crystal & symmetry & case & functional & elastic stiffness constant C$_{33}$ [GPa] & elastic stiffness constant C$_{44}$ [GPa] & ν (Hill average) \\
\hline
Ti2SiSbTe2 & P-4m2 & on the lattice of Ti2SiAsTe2 & rVV10 & 59.63 & 19.14 & 0.271 \\